At the r²SCAN+rVV10 level, a neutral N atom on Si's site in adsorbate-free P-terminated Si(001) surface with 2×1 periodicity (cell cross-section 2.36 nm² parallel to the surface) (remark: includes a rearrangement of the surface; the dopant has lost some of that site's bonds) shows a mean length of the N atom's bonds to the host (in the second atomic layer) of 1.82 Å and a mean length of the N atom's bonds to the host (in the third atomic layer (between the dimer rows)) of 1.84 Å.